Sr4BiSbO in I4mm was studied in r2SCAN+rVV10, where its calculated SOC-corrected minimum direct gap equals 1.03 eV.
Within r2SCAN+rVV10, NaPb2LaSe4 in P2/m is found to have a calculated SOC-corrected minimum direct gap of 1.25 eV.
Within r2SCAN+rVV10, Rb6I3Br2Cl in C2/m is found to have a calculated SOC-corrected minimum direct gap of 4.02 eV.
Te17Se12 in P1 was studied in r2SCAN+rVV10, where its calculated SOC-corrected minimum direct gap equals 0.63 eV.
Pb3Si2B6O16 in P-1 was studied in r2SCAN meta-GGA, where its calculated SOC-corrected minimum direct gap equals 3.95 eV.
Cd3IO6 in R-3 was studied in r2SCAN meta-GGA, where its calculated SOC-corrected minimum direct gap equals 1.55 eV.
Ac2SeS2 in P-3m1 was studied in r2SCAN+rVV10, where its calculated SOC-corrected minimum direct gap equals 3.04 eV.
Within r2SCAN meta-GGA, LiSrTa2O6(OH) in Ama2 is found to have a calculated SOC-corrected minimum direct gap of 2.91 eV.
TaOSe in P2_1/c was studied in r2SCAN+rVV10, where its calculated SOC-corrected minimum direct gap equals 0.05 eV.
Within r2SCAN+rVV10, In2GeTe6 in C2/c is found to have a calculated SOC-corrected minimum direct gap of 0.96 eV.
Within r2SCAN+rVV10, Ba6Sb2PBr3 in C2/m is found to have a calculated SOC-corrected minimum direct gap of 1.16 eV.
alpha-lithium uranyl phosphate in P-1 was studied in r2SCAN meta-GGA, where its calculated SOC-corrected minimum direct gap equals 2.26 eV.